DFT results

Within DFT-PBEsol, CdSnGeZnSe4 [Pm] is found to have an E_form of -0.41 eV atom⁻¹.

Within DFT (r2SCAN), YScRuAg [P4mm] is found to have a lattice constant a of 3.339 angstrom, a unit cell dimension c of 7.135 angstrom, a theoretical density of 7.156 g/cc and an average nearest-neighbor distance of 2.861 angstrom.

Within DFT (r2SCAN), Ta3AgAu [I4mm] is found to have a cell volume per atom of 17.5 Å³/atom.

Within hybrid DFT (HSE06), Cs2NaRhCl6 [P-3m1] (remark: doubtful) is found to have an electron effective mass m* of 1.65 mₑ.

CdZn4Se4Te [Imm2] (P = 2 GPa) was studied in DFT-PBEsol (remark: without LO-TO splitting), where its top zone-centre optical mode equals 235 cm-1.

Within vdW-DF2, MgZr2C [R3m] (at the lattice parameters of MgTi2C) is found to have a D(E) averaged from about 0.2 eV below to about 0.2 eV above E_F of 0.740 states/eV per atom and a ⟨v_F⟩ of 2.800 10⁵ m/s.

Within DFT (LDA), V2AlO [P63/mmc] is found to have a D(E) averaged from about 0.2 eV below to about 0.2 eV above E_F of 0.746 states/eV per atom.

Within PET-OMAD-S (machine-learned potential), MgY3N [Pm-3m] (+3% biaxial strain in the (001) plane) is found to have a cell volume per atom of 23.1 Å³/atom.

BaSrTe2 [R3m] was studied in MGGAC, where its hole eff. mass (directional harmonic avg.) equals 0.484 mₑ.

Within DFT (r2SCAN), SnGe3C2 [Cm] (P = 2 GPa) is found to have a maximum distance from Ge to its first-shell neighbors of 2.052 angstrom and a volumetric change of -1.939 %.

K2MgGeSe4 [I-42m] (+3.6% biaxial strain parallel to (110), zero out-of-plane strain) was studied in DFT (r2SCAN) (remark: without LO-TO splitting), where its top zone-centre optical mode equals 291 cm-1.

NiZnAl4 [I41/amd] was studied in hybrid DFT (HSE06) (remark: doubtful: it includes the strain energy of another functional's geometry), where its E_form equals -0.25 eV atom⁻¹.